Calculations on a surface Ni atom (bonded to H and 9 Ni; level with the adsorbate-free surface's top heavy atom; one of 2 alike) beside the adsorbed product of the step SiH4 → SiH3* + H* on pristine Ni(111) (adsorption density 1.20 nm⁻²) with r2SCAN ΔSCF on r2SCAN+rVV10 geometries (remark: its lab check passed, but had no case like this; the product may have lower forms; about the mean of a spin-split line) yield a Ni 2p3/2 BE shift from the substrate signal of -0.22 eV, a ΔBE_initial(Ni 2p3/2) vs. substrate peak of -0.36 eV and a final-state term of ΔEB(Ni 2p3/2) relative to the substrate peak of 0.14 eV.

With PBEsol ΔSCF on r2SCAN+rVV10 geometries, we obtain for a surface Ni atom (bonded to 5 Si, and to I of the adsorbate; 0.3 Å above the adsorbate-free surface's top heavy atom) beside intact adsorbed HI on bare NiSi(010), in the setting Pnma, whose b is the shortest axis (coverage 0.89 per nm²) (remark: its lab check passed, but had no case like this; the thin slab distorts; the surface is metastable, as it has a lower form; at best metastable, as a reacted form is lower) a Ni 2p3/2 BE shift from the substrate signal of -0.92 eV.